With rVV10, we obtain for Sn3STe5 (space group P3m1) a lowest Γ-point phonon frequency excluding acoustic modes (imaginary reported as negative) of -36.65 1/cm. With GGA-PBEsol, we obtain for CaCdSe4Zn2 (space group Pmm2) a calculated direct band gap of 1.211 eV. With r2SCAN+rVV10, we obtain for NiPdSnTi (space group F-43m) a D(E) averaged from about 0.2 eV below to about 0.2 eV above EF of 0.596 states/eV per atom and a Fermi velocity averaged over the Fermi surface of 3.488 10⁵ m/s. Calculations on WMoSiN (space group Pmm2) with optB88-vdW yield a formation enthalpy of -0.18 eV per atom. With GGA-PBEsol, we obtain for CHfN3Ti3 (space group I4mm) a lowest Γ-point phonon frequency excluding acoustic modes (imaginary reported as negative) of 175.5 1/cm, a phonon-limited basal-plane resistivity at 300 K of 15.54 μΩ·cm, an e-ph resistivity at 300 K (I ∥ c) of 25.78 μΩ·cm, a dimensionless electron–phonon coupling λel-ph of 0.549 and a 300 K electron mean free path of 5.071 nm. Calculations on ZrTiAl6 (space group P4/mmm) with GGA-PBEsol yield a bulk elastic modulus of 110 GPa. Calculations on NbNi (space group Cmcm) with HISS+SOC yield a D(E) averaged from about 0.2 eV below to about 0.2 eV above EF of 0.730 states/eV per atom and a Fermi velocity averaged over the Fermi surface of 3.360 10⁵ m/s. With PBE0, we obtain for Ag2F2Pb2SeTe (space group P4mm) a volume per atom of 21.6 Å3/atom. Calculations on C4NbTi3 (space group Pmmm) with MACE-MPA-0 (machine-learned potential) yield a volume per atom of 10.5 Å3/atom. Calculations on AlInTe2 (space group C2/m) with r²SCAN yield a volume per atom of 38.8 Å3/atom. Calculations on LaCoPt2Al2 (space group Cccm) with PET-OMat-S (machine-learned potential) yield a formation enthalpy of -0.88 eV per atom. Calculations on Pb2STe (space group R-3m) (at 2 GPa) with LDA yield a volume per atom of 27.7 Å3/atom. Calculations on Cs2PdH6 (space group Fm-3m) with HSE03 yield a calculated direct band gap of 4.157 eV. With r²SCAN, we obtain for CdO8S2Sr (space group R-3) (on the lattice of SrMgS2O8) an average nearest-neighbor distance of 1.645 Å and an avg. NN distance at the Cd site (6 neighbors) of 2.269 Å. With PET-OMAD-S (machine-learned potential), we obtain for AlCuIn4Se8 (space group P-42m) a Hill shear modulus of 17.61 GPa, a VRH Young's modulus of 44.72 GPa, an elastic stiffness c11 of 46.32 GPa, an elastic stiffness c12 of 23.64 GPa, an elastic stiffness c13 of 26.36 GPa and an elastic stiffness c33 of 45.78 GPa. Calculations on HgSeTe3Zn3 (space group Pmm2) (+1.12% shear strain between [100] and [010]) with SevenNet-l3i5 (machine-learned potential) (remark: without LO-TO splitting) yield a top zone-centre optical mode of 183 1/cm. With PBEsol+DMFT, we obtain for B2 CoTi (space group Pm-3m) a calculated Eg of 0.00 eV. As measured, it has a band gap of 0 eV (a metal, no gap). Calculations on Lu3Zr2N4 (space group P-3m1) with PET-OMAD-S (machine-learned potential) yield a lowest Γ-point phonon frequency excluding acoustic modes (imaginary reported as negative) of 65.65 1/cm. Calculations on Ag2AuMnS4 (space group I-42m) with r²SCAN yield a net magnetization of 0.26 Bohr magnetons per atom. With PET-OMat-S (machine-learned potential), we obtain for BiCl6Li2Na (space group R3) (remark: without LO-TO splitting) a top zone-centre optical mode of 261 1/cm. With SCAN+rVV10, we obtain for AgZnInS3 (space group Cm) a volume per atom of 22.3 Å3/atom. With GGA-PBEsol, we obtain for Al3Ta (space group P4/mmm) a D(E) averaged from about 0.2 eV below to about 0.2 eV above EF of 0.397 states/eV per atom, a Fermi velocity averaged over the Fermi surface of 6.100 10⁵ m/s, a Hill shear modulus of 44.37 GPa, a VRH Young's modulus of 117.9 GPa, an elastic stiffness c11 of 262.2 GPa and an elastic stiffness c12 of 59.72 GPa. Calculations on Br6CsI (space group R-3m) with r²SCAN (remark: doubtful: two programs disagree under PBEsol) yield an orientationally averaged electronic relative permittivity εr,∞ of 5.415 and a zero-frequency electronic refractive index (directional average) of 2.327. Calculations on CdMg2Pd9 (space group P-3m1) with GGA-PBEsol yield a D(E) averaged from about 0.4 eV below to about 0.4 eV above EF of 0.842 states/eV per atom, a Hill shear modulus of 46.40 GPa, a VRH Young's modulus of 126.7 GPa, an elastic stiffness c11 of 236.2 GPa, an elastic stiffness c12 of 125.1 GPa and an elastic stiffness c13 of 110.7 GPa.